First-principles data

corundum (alumina), O-O pair (O_i–O_i), charge -1, spin 1/2, about C1 symmetry, nucleus: Al with 7 O at 1.89 to 2.17 Å, 1.91 Å from the atom with the most spin | r2SCAN on HSE06 geometries (remark: this charge is never the stable one; the isotropic part lacks core polarization) | isotropic ²⁷Al hyperfine coupling a -33.3 MHz | axial ²⁷Al hyperfine coupling b (A∥ = a + 2b) 0.79 MHz